{"formula": "Cu₂RhW", "sg": "P4/mmm", "xc": "r²SCAN", "resistivity times mean free path, ρλ (in the basal plane) [10⁻¹⁶ Ω m²]": 5.910, "resistivity times mean free path, ρλ (along c) [10⁻¹⁶ Ω m²]": 12.95}